First-principles data

- beta-Rb2C2O4(111) surface, terminated by O over Rb, from the bulk band edges: r2SCAN electron affinity 1.85 eV
- Ba3SrS4(111) surface [P4/mmm], terminated by half a layer of BaS over BaS and SrS, from the bulk band edges: HSE06 electron affinity 1.83 eV
- Sc7CBr12(11-20) surface [R3], terminated by Br over Br and Br, from the bulk band edges: r²SCAN+rVV10 electron affinity 4.04 eV
- Na2TiGeO5(100) surface [P4/nmm], terminated by half a layer of Na over O, from the bulk band edges: r2SCAN electron affinity 2.16 eV
- Ca2CoSbO6(10-1) surface [P2_1/c], terminated by 2 O over O, from the bulk band edges: HSE06 electron affinity 4.16 eV
- Cs2GeSe3(20-1) surface [C2/m], terminated by Cs over Se, from the bulk band edges: HSE06 electron affinity 1.17 eV
- CaV3O7 [Pnma], (100) surface, ending in Ca over 2 O, O and 2 V, from the bulk band edges: r²SCAN+U electron affinity 0.97 eV
- Ca4ZrTi3Si4O20(11-2) surface [P-1], terminated by 4 O over 4 O and Ca4ZrTi3Si4O4, from the bulk band edges: r2SCAN electron affinity 3.81 eV
- C12H12HoNaO12(021) surface [C222_1], terminated by HO (out of CHO2) over O, half a layer of O, CO (out of CHO2) and C2H2, from the bulk band edges: HSE06 (remark: 4f levels left out) electron affinity 3.74 eV
- Ga8As7P(110) surface [F-43m], terminated by Ga4As4 over Ga4As3P, from the bulk band edges: r2SCAN electron affinity 4.04 eV
- CaTiO3 [Cmcm], (010) surface, ending in Ca2O2 over O, from the bulk band edges: HSE06 electron affinity 1.25 eV
- C22H18CuLu2N2O18(001) surface [P-1], terminated by H (out of HO) over O (out of HO) and CO, from the bulk band edges: r²SCAN+rVV10 electron affinity 4.47 eV
- Ba2Si3O8(100) surface [P2_1/c], terminated by O over Ba, from the bulk band edges: HSE06 electron affinity 0.87 eV
- BaZn3(BO3)2F2(01-12) surface [P-3], terminated by ZnO2F over O, from the bulk band edges: r2SCAN electron affinity 2.66 eV
- LaIrO3(100) surface [Pnma], terminated by 2 O over La, from the bulk band edges: HSE06 electron affinity 2.05 eV
- Ba2InSbO6(100) surface [Fm-3m], terminated by O over 2 Ba, from the bulk band edges: HSE06 electron affinity 2.30 eV